First-principles data

Sr$_2$In$_7$Ga (P$\bar{4}$m2, No. 115) | DFT-r2SCAN | crystallographic density D$_x$: 6.14 g cm⁻³
CeFe4Sb12 (Im-3) | DFT-r2SCAN | crystallographic density D$_x$: 7.95 g cm⁻³
Ca3Pt4Sn4 (I-43m) | DFT-r2SCAN | crystallographic density D$_x$: 8.45 g cm⁻³
potassium ferrate(V) (K$_3$FeO$_4$) (Pnma, No. 62) | r2SCAN+U | crystallographic density D$_x$: 2.93 g cm⁻³
BaTe6 (P21/m) | r2SCAN+rVV10 (remark: elastically unstable) | crystallographic density D$_x$: 5.89 g cm⁻³
PtS2 (Pbca) | r2SCAN+rVV10 | crystallographic density D$_x$: 7.19 g cm⁻³ [experiment: PtS2 (hexagonal, P-3m1): density 7.85 g/cm³ (298 K)]
Sr2Au4Ge3Bi (P-4m2) | DFT-r2SCAN | crystallographic density D$_x$: 9.96 g cm⁻³
Ba$_3$Sr$_5$ (Cmmm, No. 65) | DFT-r2SCAN | crystallographic density D$_x$: 2.97 g cm⁻³
Ti$_3$MnCu$_2$Al$_3$ (P$\bar{6}$2m, No. 189) | DFT-r2SCAN | crystallographic density D$_x$: 5.17 g cm⁻³
YPd$_5$P$_2$ (Immm, No. 71) | DFT-r2SCAN | crystallographic density D$_x$: 8.74 g cm⁻³
ZrRuGa$_2$ (P2$_1$/m, No. 11) | DFT-r2SCAN | crystallographic density D$_x$: 8.36 g cm⁻³
Ge2OF2 (C2/m) | r2SCAN+rVV10 | crystallographic density D$_x$: 4.19 g cm⁻³
NiTi$_3$Sb$_2$(PO$_4$)$_6$ (R3, No. 146) | r2SCAN+U | crystallographic density D$_x$: 3.54 g cm⁻³
RbCrCl$_3$ (P$\bar{1}$, No. 2) | r2SCAN+U+rVV10 | crystallographic density D$_x$: 3.12 g cm⁻³
Ti5Rh6Sn (Immm) | DFT-r2SCAN | crystallographic density D$_x$: 8.97 g cm⁻³
La$_2$Pd$_4$Sn$_3$Sb (P$\bar{4}$m2, No. 115) | DFT-r2SCAN | crystallographic density D$_x$: 8.57 g cm⁻³
Ba$_8$SbP$_4$ (C2/m, No. 12) | r2SCAN+rVV10 | crystallographic density D$_x$: 3.62 g cm⁻³
Ba$_5$Ti$_4$MoO$_{15}$ (Cmmm, No. 65) | r2SCAN+U | crystallographic density D$_x$: 6.24 g cm⁻³
BaLa$_2$F$_8$ (C2/m, No. 12) | DFT-r2SCAN | crystallographic density D$_x$: 5.25 g cm⁻³
Fe$_5$Ni$_3$ (Fmmm, No. 69) | DFT-r2SCAN (remark: elastically unstable) | crystallographic density D$_x$: 8.29 g cm⁻³
Ca$_4$Ti$_3$O$_{10}$ (I4/mmm, No. 139) | DFT-r2SCAN | crystallographic density D$_x$: 3.83 g cm⁻³
SrLaFeVO$_6$ (P1, No. 1) | r2SCAN+U | crystallographic density D$_x$: 6.01 g cm⁻³
LaNiO$_3$ (Imma, No. 74) | r2SCAN+U | crystallographic density D$_x$: 7.17 g cm⁻³ [experiment: LaNiO3 (rhombohedral, R-3c): density 7.219 g/cm³]
La2Ni4PdP3 (P-4m2) | DFT-r2SCAN | crystallographic density D$_x$: 7.50 g cm⁻³